DFT results

When an iron substitutional on titanium in rutile (titania) (charge -1, spin 5/2, about D2h symmetry, nucleus: Fe with 6 O at 2.00 to 2.02 Å, part of the defect and with the most spin) is calculated with HSE06 (remark: transition-metal guests' couplings missed their lab check; the orbital term is left out, and may be large), the principal ⁵⁷Fe hyperfine value (smallest in size) is -20.5 MHz, the principal ⁵⁷Fe hyperfine value (middle in size) is -20.6 MHz, the principal ⁵⁷Fe hyperfine value (largest in size) is -20.8 MHz and the core-polarization part of the isotropic ⁵⁷Fe hyperfine coupling is -30.0 MHz.